First-principles data

We ran HSE06 on Hf8Ir4As3P (space group Cm) and found that its calculated electronic band gap is 0.0 eV.
We ran LDA+SOC on the Mn-Pt-Pd-Ni compound Mn3PtPdNi7 (space group Pmmm, orthorhombic) and found that its magnetization M is 1.1 Bohr magnetons per atom.
When FeCo3Si2 (iron cobalt silicide) (space group C2/m, monoclinic) (ordered, space group C2/m, 47% unlike pairs) is calculated with r2SCAN (remark: doubtful), the magnetization M is 1.2 Bohr magnetons per atom.
When the Mg-Li-Hg compound Mg3LiHg2 (space group P4/mmm, tetragonal) is calculated with PBEsol, the mean atomic volume is 20 A^3/atom.
When C5F2BrI2N (space group P21/c) is calculated with HSE06+D3(BJ), the heat of formation is -0.3 eV atom⁻¹.
We ran r2SCAN on TiO2(B) (space group C2/m) (-1% uniaxial strain along [100]) and found that its direction-averaged hole mass mh (harmonic mean) is 3.715 m_e, its total energy per atom referenced to zero strain is 0.876 meV atom⁻¹ and its uniaxial stress (tension positive) is -2.174 GPa. In experiments on unstrained TiO2 (anatase, I41/amd), the hole mass is 0.8 m_e (298 K).
When CoCu3 (space group P4/nmm) is calculated with PBEsol, the magnetization M is 0.4 Bohr magnetons per atom.
When ScGa3C3 (scandium gallium carbide) (space group P6_3/mmc, hexagonal) is calculated with PBEsol, the direction-averaged hole mass mh (harmonic mean) is 0.345 m_e, the G_Hill is 127.1 GPa, the VRH-averaged elastic modulus E is 303.2 GPa, the C11 is 388.0 GPa and the C12 is 104.5 GPa.
When ordered Rb0.8K0.2I (space group Immm, orthorhombic) is calculated with PBEsol, the heat of formation is -1.6 eV atom⁻¹.
We ran r2SCAN+D3(BJ) on C18H12As4 (space group P-1, triclinic) and found that its mean atomic volume is 13 A^3/atom.
When Cu2HgGeSeTe3 (space group Cm, monoclinic) is calculated with N12, the mean atomic volume is 27 A^3/atom.
We ran HSE06 on RbLiCoSe2 (rubidium lithium cobalt selenide) (space group I-4m2, tetragonal) (keeping the RbLiCdSe2 lattice) (remark: doubtful) and found that its calculated electronic band gap is 2.1 eV.
We ran TM on Sc2Nb6AsP3 (space group Amm2, orthorhombic) and found that its density of states N(E) averaged over approximately EF ± 0.4 eV is 0.506 states/eV per atom.
When YAu2Zn5 (space group Immm) (-1.5% biaxial strain in the (001) plane) is calculated with r2SCAN, the calculated electronic band gap is 0.0 eV.
When HfZrPt12In2 (space group I4/mmm) (+3% biaxial strain in the (110) plane) is calculated with mBEEF, the density of states N(E) averaged over approximately EF ± 0.4 eV is 0.487 states/eV per atom.
We ran rev-vdW-DF2 on In2SeS (space group P-6m2) (+2% biaxial strain in the (0001) plane) (remark: doubtful: the gap is so narrow that the bands may be crossed or inverted) and found that its calculated electronic band gap is 0.1 eV.
When MnInSi (space group Pnma) is calculated with r2SCAN+rVV10, the heat of formation is 0.4 eV atom⁻¹.
When Os2As2TeSe (space group P-1, triclinic) is calculated with r2SCAN, the mean atomic volume is 19 A^3/atom.
We ran HSE06 on KTlCl2 (potassium thallium chloride) (space group R-3m, rhombohedral) and found that its heat of formation is -1.6 eV atom⁻¹.
When La3Rh4Ge4 (lanthanum rhodium germanide) (space group Immm, orthorhombic) is calculated with BEEF-vdW, the heat of formation is -0.9 eV atom⁻¹.
We ran r2SCAN on the Ba-Au-Ag compound BaAuAg (space group C2/m, monoclinic) (ε_[100] = -1.5%, uniaxial) and found that its density of states N(E) averaged over approximately EF ± 0.2 eV is 0.373 states/eV per atom, its total energy per atom referenced to zero strain is 0.998 meV atom⁻¹ and its uniaxial stress (tension positive) is -0.755 GPa.
We ran PBEsol+DMFT on the Hf-Re-Co compound Hf2ReCo3 (space group P6_3/mmc, hexagonal) and found that its maximum long-time d-shell magnetic moment in the paramagnetic phase is 0.175 μB, its maximum short-time (τ = 0) d-shell moment is 1.484 μB and its quasiparticle mass renormalization is 1.277.
We ran r2SCAN on TaNb3C2N2 (space group P3m1, trigonal) and found that its heat of formation is -0.8 eV atom⁻¹.
When the Ir-Cu-Pd compound Ir10CuPd (space group P-6m2, hexagonal) is calculated with PBEsol, the mean atomic volume is 14 A^3/atom.
We ran r2SCAN on the W-Ru-Ir-Pt compound W2Ru4IrPt (space group P1, triclinic) and found that its mean atomic volume is 14 A^3/atom.
We ran r2SCAN+rVV10 on the V-Mo-Pd compound VMoPd8 (space group P4/m, tetragonal) and found that its mean atomic volume is 14 A^3/atom.
We ran LDA on NaTiS2 (sodium titanium sulfide) (space group P-3m1, trigonal) and found that its density of states N(E) averaged over approximately EF ± 0.2 eV is 0.638 states/eV per atom and its Fermi velocity averaged over the Fermi surface is 2.990 10⁵ m/s.
We ran MACE-MPA-0 (machine-learned potential) on CoGe2 (space group Cmce) (+4.5% biaxial strain in the (100) plane) and found that its total energy per atom referenced to zero strain is 37.73 meV atom⁻¹ and its average in-plane normal stress (+ tensile, − compressive) is 8.358 GPa.
We ran DD-r2SCANH+SOC on C6H4FN3 (space group Fdd2, orthorhombic) and found that its calculated electronic band gap is 5.8 eV.
We ran BEEF-vdW on V5PtC2 (space group Immm) and found that its density of states N(E) averaged over approximately EF ± 0.2 eV is 1.008 states/eV per atom.
When Y2C electride (space group R-3m) (+3.6% shear strain between [0001] and [11-20]) is calculated with BEEF-vdW, the density of states N(E) averaged over approximately EF ± 0.2 eV is 0.896 states/eV per atom, the Fermi velocity averaged over the Fermi surface is 2.120 10⁵ m/s, the total energy per atom referenced to zero strain is 1.297 meV atom⁻¹ and the τ is 0.508 GPa.
When Cs2NiF4 (cesium nickel fluoride) (space group I4/mmm, tetragonal) is calculated with r2SCAN, the mean atomic volume is 18 A^3/atom.